Pd(111) clean surface, reaction Ti(NMe2)4 → Ti(NMe2)3* + NMe2* (dissociative adsorption), 1.05 nm² surface cell | r²SCAN+rVV10 (remark: crowded by its periodic images; r2SCAN+rVV10's magnetism here may be an artefact; the saddle may be that of another motion) | R(Ti-N) in the transition-state geometry, bond broken 3.68 Å | lower limit of the transition-state imaginary frequency 49 cm⁻¹